Computed values

When an O vacancy near the amorphous Al₂O₃/β-Ga₂O₃(-201) interface (within a-Al₂O₃, 5.4 Å beyond interface 2, first shell of 3 Al) is calculated with HISS (remark: one site in one model; one charge is only metastable; not converged with the cell's size; a lower structure may be missing; the same calculation in HSE06 missed its lab check), the (+2/+1) trap energy level above the β-Ga₂O₃ valence band (E_T − E_V) is 5.65 eV.